{"compound": "Ru3WNb2Ti2", "space_group": "P4mm, no. 99", "method": "r2SCAN+SOC", "formation energy [eV per atom]": -0.4}
{"compound": "FeMn4Ge", "space_group": "Cmmm, no. 65", "method": "MACE-MPA-0 (machine-learned potential)", "formation energy [eV per atom]": -0.1}
{"compound": "Al4AgCo2Ir", "space_group": "C2, no. 5", "method": "BEEF-vdW", "remark": "doubtful: it includes the strain energy of another functional's geometry", "formation energy [eV per atom]": -0.4}
{"compound": "Ru3PtZr2Si4", "space_group": "P-4m2, no. 115", "method": "PBEsol", "formation energy [eV per atom]": -0.8}
{"compound": "Ag2Se3", "space_group": "R-3m, no. 166", "method": "PET-MAD-S 1.6 (machine-learned potential)", "remark": "doubtful: it includes the strain energy of another functional's geometry", "formation energy [eV per atom]": 0.1}
{"compound": "Te3As4", "space_group": "R-3m, no. 166", "method": "BEEF-vdW", "remark": "doubtful: it includes the strain energy of another functional's geometry", "formation energy [eV per atom]": 0.1}
{"compound": "BiInSi2O7", "space_group": "C2, no. 5", "method": "r2SCAN", "formation energy [eV per atom]": -2.4}
{"compound": "Ru3Zr3Si2Ge", "space_group": "P-62m, no. 189", "system": "P-62m ordered phase, 42% dissimilar pairs", "method": "HSE06", "remark": "doubtful: it includes the strain energy of another functional's geometry", "formation energy [eV per atom]": -1.1}